[rev-vdW-DF2] atomic C adsorbed on Al-terminated D023-ZrAl3(110): shortest bond from adsorbate C to surface Al = 1.87 Å, shortest bond from adsorbate C to surface Zr = 2.33 Å
[rev-vdW-DF2] CH₃CH₂CHC adsorbate on Al/Cu-terminated θ-phase CuAl₂(101): shortest bond from adsorbate C to surface Al = 1.99 Å, shortest bond from adsorbate C to surface Cu = 2.10 Å, longest C-C bond length within the adsorbate = 1.53 Å